Calculations on a freestanding 1.26 nm (10-10) film of WC (tungsten carbide) [P-6m2, no. 187] (10 atomic layers, unlike faces with the top one C-terminated, 300 K, current along [0001]) with PBEsol + non-self-consistent spin-orbit coupling on rescaled r2SCAN geometries (remark: not checked against measurements; functionals differ widely on its moments) yield a ballistic Landauer conductance per unit width at μ − EF = -0.2 eV of 10.1 G₀/nm, a ballistic Landauer conductance per unit width at μ − EF = -0.1 eV of 10.0 G₀/nm, a ballistic Landauer conductance per unit width at μ − EF = +0.1 eV of 9.96 G₀/nm and a ballistic Landauer conductance per unit width at μ − EF = +0.2 eV of 9.75 G₀/nm. Calculations on a free-standing 1.31 nm thick (100) film of CoSi [P213] (24 atomic layers, both faces Co/Si-terminated and cut 0.87 Å above the next Co/Si layer, 300 K, current along the more conductive in-plane <100> axis) with PBEsol on rescaled r2SCAN geometries (remark: not checked against measurements; functionals differ widely on its moments) yield a ballistic Landauer conductance per unit width at μ − EF = -0.2 eV of 4.85 G₀/nm, a ballistic Landauer conductance per unit width at μ − EF = -0.1 eV of 4.35 G₀/nm, a ballistic Landauer conductance per unit width at μ − EF = +0.1 eV of 4.96 G₀/nm and a ballistic Landauer conductance per unit width at μ − EF = +0.2 eV of 4.26 G₀/nm. With PBEsol on rescaled r2SCAN geometries, we obtain for a freestanding 3.04 nm (110) film of NiAl (nickel monoaluminide) [Pm-3m, no. 221] (15 atomic layers, with 8.6 F atoms/nm² adsorbed in an ordered layer on the top face, 300 K, current along [1-10]) (remark: not checked against measurements) a ballistic Landauer conductance per unit width at μ − EF = -0.2 eV of 34.1 G₀/nm, a ballistic Landauer conductance per unit width at μ − EF = -0.1 eV of 33.6 G₀/nm, a ballistic Landauer conductance per unit width at μ − EF = +0.1 eV of 32.0 G₀/nm and a ballistic Landauer conductance per unit width at μ − EF = +0.2 eV of 32.5 G₀/nm. With RPBE on rescaled r2SCAN geometries, we obtain for a freestanding 1.17 nm (10-10) film of Ru (ruthenium) [P6₃/mmc, no. 194] (10 atomic layers, both faces Ru-terminated and cut 0.78 Å above the next layer, with 8.7 O atoms/nm² adsorbed in an ordered layer on the top face, 300 K, current along [0001]) (remark: not checked against measurements; functionals differ widely on its moments) a width-normalised Sharvin conductance GSh/W of 12.3 G₀/nm, a ballistic conductance per unit area of 0.808 ×10¹⁵ S/m², a specific ballistic conductance (G/A) divided by its bulk value of 0.490, a conductivity relative to bulk at the same constant relaxation time of 0.245, a percentage of ballistic conductance carried by majority-spin electrons of 52 % and a ballistic conductance normalized to the clean-film value in the same crystallographic direction of 0.739. Calculations on a freestanding 1.78 nm (11-20) film of Os (osmium) [P6₃/mmc, no. 194] (13 atomic layers, 300 K, current along [0001]) with r2SCAN meta-GGA (remark: not checked against measurements; the relaxation wasn't fully converged; magnetic here, unlike the bulk, perhaps spuriously; functionals differ widely on its moments) yield a ballistic Landauer conductance per unit width at μ − EF = -0.2 eV of 23.4 G₀/nm, a ballistic Landauer conductance per unit width at μ − EF = -0.1 eV of 22.2 G₀/nm, a ballistic Landauer conductance per unit width at μ − EF = +0.1 eV of 21.5 G₀/nm and a ballistic Landauer conductance per unit width at μ − EF = +0.2 eV of 20.7 G₀/nm. With r2SCAN meta-GGA, we obtain for a freestanding 1.19 nm (101) film of WSi₂ (tungsten disilicide) [I4/mmm, no. 139] (12 atomic layers, both faces Si-terminated and cut 0.99 Å above the next W layer, 300 K, current along [1-1-1]) (remark: not checked against measurements) a ballistic Landauer conductance per unit width at μ − EF = -0.2 eV of 7.49 G₀/nm, a ballistic Landauer conductance per unit width at μ − EF = -0.1 eV of 6.84 G₀/nm, a ballistic Landauer conductance per unit width at μ − EF = +0.1 eV of 5.87 G₀/nm and a ballistic Landauer conductance per unit width at μ − EF = +0.2 eV of 5.30 G₀/nm. Calculations on a free-standing 1.7 nm thick (001) film of TiSi2 [Fddd] (with a the shortest axis and c the longest, 8 atomic layers, with 5.1 H atoms/nm² adsorbed in an ordered layer on the top face, 300 K, current along [100]) with PBEsol on rescaled r2SCAN geometries (remark: not checked against measurements) yield a ballistic Landauer conductance per unit width at μ − EF = -0.2 eV of 12.1 G₀/nm, a ballistic Landauer conductance per unit width at μ − EF = -0.1 eV of 11.2 G₀/nm, a ballistic Landauer conductance per unit width at μ − EF = +0.1 eV of 10.4 G₀/nm and a ballistic Landauer conductance per unit width at μ − EF = +0.2 eV of 11.6 G₀/nm. Calculations on a freestanding 2.95 nm (110) film of RuAl (ruthenium aluminide) [Pm-3m, no. 221] (14 atomic layers, with 7.9 F atoms/nm² adsorbed in an ordered layer on the top face, 300 K, current along [001]) with PBEsol on rescaled r2SCAN geometries (remark: not checked against measurements; functionals differ widely on its moments) yield a ballistic Landauer conductance per unit width at μ − EF = -0.2 eV of 46.6 G₀/nm, a ballistic Landauer conductance per unit width at μ − EF = -0.1 eV of 46.2 G₀/nm, a ballistic Landauer conductance per unit width at μ − EF = +0.1 eV of 42.2 G₀/nm and a ballistic Landauer conductance per unit width at μ − EF = +0.2 eV of 38.1 G₀/nm. Calculations on a freestanding 0.44 nm (111) film of Rh (rhodium) [Fm-3m, no. 225] (2 atomic layers, 300 K, current along [1-21]) with RPBE on rescaled r2SCAN geometries (remark: not checked against measurements; the relaxation wasn't fully converged) yield a width-normalised Sharvin conductance GSh/W of 11.1 G₀/nm, a ballistic conductance per unit area of 1.93 ×10¹⁵ S/m², a specific ballistic conductance (G/A) divided by its bulk value of 0.853 and a conductivity relative to bulk at the same constant relaxation time of 0.665. Calculations on a freestanding 1.84 nm (111) film of CoSi₂ (cobalt disilicide) [Fm-3m, no. 225] (18 atomic layers, both faces Si-terminated and cut 0.77 Å above the next Co layer, with 8.2 N atoms/nm² adsorbed in an ordered layer on the top face, 300 K, current along [1-21]) with RPBE on rescaled r2SCAN geometries (remark: not checked against measurements) yield a ballistic Landauer conductance per unit width at μ − EF = -0.2 eV of 16.3 G₀/nm, a ballistic Landauer conductance per unit width at μ − EF = -0.1 eV of 15.2 G₀/nm, a ballistic Landauer conductance per unit width at μ − EF = +0.1 eV of 14.5 G₀/nm and a ballistic Landauer conductance per unit width at μ − EF = +0.2 eV of 13.4 G₀/nm. With r2SCAN meta-GGA, we obtain for a free-standing 0.72 nm thick (0001) film of TaN [P-6m2] (5 atomic layers, both faces Ta-terminated, with 6.7 Cl atoms/nm² adsorbed in an ordered layer on the top face, 300 K, current along [11-20]) (remark: not checked against measurements; a slightly lower magnetic state may exist; the adsorbed atoms are so close that they probably repel and overlap) a ballistic Landauer conductance per unit width at μ − EF = -0.2 eV of 6.77 G₀/nm, a ballistic Landauer conductance per unit width at μ − EF = -0.1 eV of 5.77 G₀/nm, a ballistic Landauer conductance per unit width at μ − EF = +0.1 eV of 3.57 G₀/nm and a ballistic Landauer conductance per unit width at μ − EF = +0.2 eV of 2.79 G₀/nm. Calculations on a free-standing 0.67 nm thick (100) film of NbP [I41md] (4 atomic layers, 300 K, current along [010]) with RPBE on rescaled r2SCAN geometries (remark: not checked against measurements) yield a width-normalised Sharvin conductance GSh/W of 4.09 G₀/nm, a ballistic conductance per unit area of 0.470 ×10¹⁵ S/m², a specific ballistic conductance (G/A) divided by its bulk value of 7.58 and a conductivity relative to bulk at the same constant relaxation time of 4.44. Calculations on a freestanding 0.66 nm (100) film of Ta (tantalum) [Im-3m, no. 229] (4 atomic layers, 300 K, current along [011]) with PBEsol + non-self-consistent spin-orbit coupling on rescaled r2SCAN geometries (remark: not checked against measurements) yield a ballistic Landauer conductance per unit width at μ − EF = -0.2 eV of 9.04 G₀/nm, a ballistic Landauer conductance per unit width at μ − EF = -0.1 eV of 8.40 G₀/nm, a ballistic Landauer conductance per unit width at μ − EF = +0.1 eV of 7.76 G₀/nm and a ballistic Landauer conductance per unit width at μ − EF = +0.2 eV of 7.84 G₀/nm. With PBEsol on rescaled r2SCAN geometries, we obtain for a freestanding 1.11 nm (111) film of Ir (iridium) [Fm-3m, no. 225] (5 atomic layers, with 7.8 F atoms/nm² adsorbed in an ordered layer on the top face, 300 K, current along [1-21]) (remark: not checked against measurements) a width-normalised Sharvin conductance GSh/W of 22.0 G₀/nm, a ballistic conductance per unit area of 1.54 ×10¹⁵ S/m², a specific ballistic conductance (G/A) divided by its bulk value of 0.759, a conductivity relative to bulk at the same constant relaxation time of 0.548 and a ballistic conductance normalized to the clean-film value in the same crystallographic direction of 0.861. Calculations on a free-standing 3.1 nm thick (111) film of Cu [Fm-3m] (15 atomic layers, 300 K, current along [1-21]) with r2SCAN meta-GGA (remark: not checked against measurements) yield a width-normalised Sharvin conductance GSh/W of 43.4 G₀/nm, a ballistic conductance per unit area of 1.09 ×10¹⁵ S/m², a specific ballistic conductance (G/A) divided by its bulk value of 0.963 and a conductivity relative to bulk at the same constant relaxation time of 0.935. With PBEsol on rescaled r2SCAN geometries, we obtain for a freestanding 0.71 nm (111) film of Ag (silver) [Fm-3m, no. 225] (3 atomic layers, 300 K, current along [1-21]) (remark: not checked against measurements) a ballistic Landauer conductance per unit width at μ − EF = -0.2 eV of 8.08 G₀/nm, a ballistic Landauer conductance per unit width at μ − EF = -0.1 eV of 8.23 G₀/nm, a ballistic Landauer conductance per unit width at μ − EF = +0.1 eV of 8.60 G₀/nm and a ballistic Landauer conductance per unit width at μ − EF = +0.2 eV of 8.52 G₀/nm. Calculations on a free-standing 4.93 nm thick (0001) film of MoP [P-6m2] (31 atomic layers, both faces Mo-terminated, 300 K, current along [11-20]) with PBEsol + non-self-consistent spin-orbit coupling on rescaled r2SCAN geometries (remark: not checked against measurements) yield a width-normalised Sharvin conductance GSh/W of 38.1 G₀/nm, a ballistic conductance per unit area of 0.603 ×10¹⁵ S/m², a specific ballistic conductance (G/A) divided by its bulk value of 0.961 and a conductivity relative to bulk at the same constant relaxation time of 0.768. With r2SCAN meta-GGA, we obtain for a freestanding 1.84 nm (110) film of CuAl₂ (copper dialuminide) [I4/mcm, no. 140] (17 atomic layers, both faces Al-terminated and cut 1.35 Å above the next Al layer, 300 K, current along [1-1-1]) (remark: not checked against measurements) a width-normalised Sharvin conductance GSh/W of 17.9 G₀/nm, a ballistic conductance per unit area of 0.753 ×10¹⁵ S/m², a specific ballistic conductance (G/A) divided by its bulk value of 0.789 and a conductivity relative to bulk at the same constant relaxation time of 0.631. Calculations on a freestanding 3.13 nm (100) film of RhAl (rhodium aluminide) [Pm-3m, no. 221] (21 atomic layers, both faces Al-terminated, 300 K, current along [010]) with PBEsol on rescaled r2SCAN geometries (remark: not checked against measurements) yield a width-normalised Sharvin conductance GSh/W of 22.7 G₀/nm, a ballistic conductance per unit area of 0.563 ×10¹⁵ S/m², a specific ballistic conductance (G/A) divided by its bulk value of 1.17, a conductivity relative to bulk at the same constant relaxation time of 0.877 and a percentage of ballistic conductance from the spin channel that dominates transport of 50 %. Calculations on a freestanding 0.67 nm (110) film of Mo (molybdenum) [Im-3m, no. 229] (3 atomic layers, with 7.1 H atoms/nm² adsorbed in an ordered layer on the top face, 300 K, current along [001]) with PBEsol on rescaled r2SCAN geometries (remark: not checked against measurements) yield a width-normalised Sharvin conductance GSh/W of 10.8 G₀/nm, a ballistic conductance per unit area of 1.27 ×10¹⁵ S/m², a specific ballistic conductance (G/A) divided by its bulk value of 0.965, a conductivity relative to bulk at the same constant relaxation time of 0.642 and a ballistic conductance normalized to the clean-film value in the same crystallographic direction of 0.816. Calculations on a freestanding 1.75 nm (110) film of Au (gold) [Fm-3m, no. 225] (12 atomic layers, 300 K, current along [1-10]) with PBEsol on rescaled r2SCAN geometries (remark: not checked against measurements) yield a width-normalised Sharvin conductance GSh/W of 21.5 G₀/nm, a ballistic conductance per unit area of 0.963 ×10¹⁵ S/m², a specific ballistic conductance (G/A) divided by its bulk value of 1.05 and a conductivity relative to bulk at the same constant relaxation time of 0.979. Calculations on a freestanding 0.73 nm (100) film of PtAl [P2₁3, no. 198] (6 atomic layers, both faces Al/Pt-terminated and cut 0.92 Å above the next Al/Pt layer, 300 K, current along the more conductive in-plane <100> axis) with PBEsol on rescaled r2SCAN geometries (remark: not checked against measurements) yield a ballistic Landauer conductance per unit width at μ − EF = -0.2 eV of 4.85 G₀/nm, a ballistic Landauer conductance per unit width at μ − EF = -0.1 eV of 4.86 G₀/nm, a ballistic Landauer conductance per unit width at μ − EF = +0.1 eV of 4.30 G₀/nm and a ballistic Landauer conductance per unit width at μ − EF = +0.2 eV of 4.04 G₀/nm. Calculations on a freestanding 0.66 nm (0001) film of NbSi₂ (niobium disilicide) [P6₂22, no. 180] (3 atomic layers, 300 K, current along [11-20]) with r2SCAN meta-GGA (remark: not checked against measurements) yield a ballistic Landauer conductance per unit width at μ − EF = -0.2 eV of 5.29 G₀/nm, a ballistic Landauer conductance per unit width at μ − EF = -0.1 eV of 4.08 G₀/nm, a ballistic Landauer conductance per unit width at μ − EF = +0.1 eV of 5.11 G₀/nm and a ballistic Landauer conductance per unit width at μ − EF = +0.2 eV of 5.06 G₀/nm. With RPBE on rescaled r2SCAN geometries, we obtain for a free-standing 1.11 nm thick (100) film of IrSi [Pnma] (12 atomic layers, both faces Si-terminated and cut 1.00 Å above the next Ir layer, 300 K, current along [001]) (remark: not checked against measurements) a width-normalised Sharvin conductance GSh/W of 7.29 G₀/nm, a ballistic conductance per unit area of 0.504 ×10¹⁵ S/m², a specific ballistic conductance (G/A) divided by its bulk value of 1.55 and a conductivity relative to bulk at the same constant relaxation time of 1.56.